Simulation summary

Q: What does transition-state theory on optB88-vdW//r²SCAN+rVV10 give for bis(ethylcyclopentadienyl)ruthenium adsorbed on a full inhibitor layer of butanoic acid (bound by nPrCOOH → C4H7O2* + ½ H2; 6.3 per nm²), less one molecule per cell, on bare (0001) face of ruthenium (1.57 nm² cell) (remark: not checked against measurements; with estimated vibrations)?
A: The log10 of the first-order rate constant for molecular desorption in s⁻¹ at 150 °C is 11.3 and the log10 of the first-order rate constant for molecular desorption in s⁻¹ at 250 °C is 12.6.